Q: What does DFT-r2SCAN give for Al₂W₃N₆ (1 3 1̄) (Cm, no. 8) (remark: may be polar)?
A: The E_surf is 2.87 J/m2.

Q: What does DFT-r2SCAN give for the (11-20) surface of Sm2Cr2Co15 (R-3m)?
A: The E_surf is 2.20 J/m2.

Q: What does DFT-r2SCAN give for Mn₃Ni₂₄Sn₅ (1 1 1) (Pm3̄m, no. 221)?
A: The E_surf is 1.66 J/m2.

Task: estimate the DFT-r2SCAN result for the (-111) surface of Fe13Si2 (P-1).
Answer: E_surf 2.46 J/m2

Task: estimate the DFT-r2SCAN result for Mn₄WN₅ (1 2 1) (I4̄, no. 82).
Answer: E_surf 1.35 J/m2

Task: estimate the DFT-r2SCAN result for CoPd₅Si₃ (1 3 1) (Amm2, no. 38).
Answer: E_surf 1.49 J/m2

Task: estimate the DFT-r2SCAN result for Ba₃Si(BF₄)₄F₆ (1 1 0) (P1, no. 1).
Answer: E_surf 0.31 J/m2

Task: estimate the DFT-r2SCAN result for Ca₃LaNi₂Co₂N₄ (0 0 1) (P4̄, no. 81).
Answer: E_surf 1.40 J/m2

Q: What does DFT-r2SCAN give for ZrMoO₅ (1 1 1̄) (C2/c, no. 15)?
A: The E_surf is 0.57 J/m2.

Task: estimate the DFT-r2SCAN result for LiAl(SeO₄)₂ (0 0 1) (P4̄, no. 81).
Answer: E_surf 0.38 J/m2

Task: estimate the DFT-r2SCAN result for the (100) surface of Ni6Ga3GeAs2 (Pmn21) (no spin).
Answer: E_surf 1.45 J/m2

Q: What does DFT-r2SCAN give for FePd₆Au (0 0 1) (P4/mmm, no. 123)?
A: The E_surf is 1.49 J/m2.